Computed values

formula, space group, system, experiment, method, remark, result
orthorhombic Mo₂WSi₆(001) surface, C222, 6.6 Å film, -, PBEsol, -, E_vac − E_F 4.31 eV
fcc cobalt, -, -, "saturation moment per atom = 1.7 μB (fcc, approximate value)", PBEsol, -, net magnetic moment μ 1.58 μB/atom
fluorite cadmium fluoride(111) surface, Fm3̄m, 12.5 Å film, -, PET-OMAD-S (machine-learned potential), -, surface energy γ 0.40 J/m^2
orthorhombic AlGaTlP₃(010) surface, Imm2, 8.0 Å film, -, LDA, -, VBM depth below vacuum 5.28 eV
orthorhombic Al₂Mg, Cmmm, "neutral missing Al atom (site 3 of 3), 36-atom cell", -, r2SCAN, -, average DOS within approximately ±0.4 eV of the Fermi level 0.395 states/eV per atom
trigonal GaBAs₂(112̄0) surface, P3m1, 7.4 Å film, -, PBE, -, surface energy γ 0.26 J/m^2
half-Heusler SnAuSc(110) surface, -, 6.9 Å film, -, r2SCAN, -, mean NN distance 2.767 angstrom; film thickness (nucleus to nucleus) 5.117 angstrom; minimum distance between any two atoms 2.688 angstrom
trigonal silver gallium oxide (AgGaO₂), P3m1, "(112̄0) slab, 7.7 Å film", "bulk AgGaO2 (β, cristobalite structure, Pna21): band gap = 2.18 eV", PBE, -, computed minimum vertical band gap 0.949 eV
Sb₂Te₂Se, -, atomically thin sheet, -, PET-OMat-S+D3(BJ) (machine-learned potential), -, ΔE_f -0.04 eV per atom
triclinic Si₁₀GeCSn₈, P1, -, -, PBE, -, average distance between C and its 4 nearest neighbours 2.138 angstrom
CoCl2, -, "Li substituting for Co in a sheet, 8.33% Li", -, PBE+rVV10L+U, -, net spin magnetic moment per cell 32 μ_B; max. atomic spin moment m_s 2.621 μ_B
rock salt silver bromide, Fm3̄m, -, "longitudinal speed of sound = 2.9 km/s, Debye temperature = 144 K", PBE, -, polycrystalline longitudinal sound velocity 2.836 km/s; shear sound speed (polycrystalline) 1.173 km/s; θ_D^el 135.4 K
Ti3AlC2, P63/mmc, -, -, r2SCAN, -, average DOS within approximately ±0.4 eV of the Fermi level 0.297 states/eV per atom
tetragonal ordered Zr₀.₅Ti₀.₅O₂, I4₁/a, -, "Zr0.5Ti0.5O2 (alpha-PbO2 type, Pbcn): static permittivity = 42.4 (ceramic, at 8.3 GHz)", PBEsol, -, ε(0) 33.4
tetragonal SnZr₂GeO₈, I4̄2m, -, -, rigid-ion Morse (force field), -, mean atomic volume 11.0 Å^3/atom
trigonal ordered NbS₁.₅Se₀.₅, P3m1, "neutral missing Se atom (site 2 of 2), 36-atom cell", -, PBE+D3(BJ), doubtful, average DOS within approximately ±0.4 eV of the Fermi level 0.645 states/eV per atom
tetragonal ordered Sn₀.₈₇₅Si₀.₁₂₅, I4̄2m, -, -, PET-OMAD-S (machine-learned potential), doubtful: the cell and its end members may not have kept one structure, mixing energy relative to Sn and Si in the I41/amd structure 55.17 meV atom⁻¹
orthorhombic nickel germanide(010) surface, Pnma, 5.2 Å film, -, LDA, -, E_vac − E_F 4.47 eV
GaAlNP, R3m, "(11-20) surface, 5.3 Å film", -, PBE+D3(BJ), -, CBM depth below vacuum 4.50 eV
rhombohedral Zn₂Li₂PAs(112̄0) surface, R3m, 8.3 Å film, -, PBE+U, -, computed minimum vertical band gap 1.353 eV
orthorhombic ordered Ge₀.₅Si₀.₅O₂(010) surface, Cmmm, 9.3 Å film, -, PBEsol, -, CBM depth below vacuum 5.92 eV
rhombohedral BiSnSbTe₄, R3m, -, -, PBE, doubtful: it includes the strain energy of another functional's geometry, ΔE_f -0.22 eV per atom
orthorhombic ordered PtGe₀.₅Si₀.₅(100) surface, Pmn2₁, 9.1 Å film, -, RPBE, doubtful: it includes the strain energy of another functional's geometry, surface energy γ 1.11 J/m^2
orthorhombic barium fluoride, -, -, "BaF2 (cubic fluorite, Fm-3m): band gap = 11.0 eV", HSE06@PBE, -, computed band gap 8.95 eV
rhombohedral Zn₃Cd₂Se₂Te₃, R3m, -, -, MACE-MPA-0 (machine-learned potential), -, lowest zone-centre optic mode frequency (negative when imaginary) 24.01 cm-1
rhombohedral ordered AlP₀.₅As₀.₅, R3m, "neutral missing Al atom (next to 1 As and 3 P), under -1% of biaxial strain in the (0001) plane ({111} on the underlying cubic axes), 28-atom cell", -, PBEsol, "doubtful: the moment doesn't fit the electron count, so bands are partly filled on this k-mesh", net spin magnetic moment per cell 1.663 μ_B; max. atomic spin moment m_s 0.141 μ_B
rhombohedral ordered Ga₀.₅Al₀.₅P(112̄0) surface, R3m, 11.7 Å film, -, PBE+D3(BJ), -, CBM depth below vacuum 4.30 eV
rhombohedral GaInPAs(112̄0) surface, R3m, 4.1 Å film, -, PBE, -, VBM depth below vacuum 5.37 eV
tetragonal InAlK₂Te₄, I4̄2m, -, -, r2SCAN, -, incompressibility 20 GPa
iron (Fe), -, "(111) surface slab, about 8 Å thick, with Ru for the outermost Fe", -, PBEsol, -, mean NN distance 2.407 angstrom; geometric thickness (center to center of the outermost atoms) 6.233 angstrom; nearest-neighbour separation between a substitutional atom and the host film 2.502 angstrom
rhombohedral AlGa₂InSb₄(112̄0) surface, R3m, 8.8 Å film, -, r2SCAN+rVV10, -, VBM depth below vacuum 4.88 eV
tetragonal NiFe₄, I4/m, -, -, EAM (force field), -, elastic tensor component C44 112.0 GPa